Simulation summary

Zn3P2(100)/rhombohedral BaTiO3(11-20) / r²SCAN+rVV10 / interfacial work of separation 1.17 J/m^2 / minimum interfacial distance 1.95 Å / interface dipole Δ 1.28 eV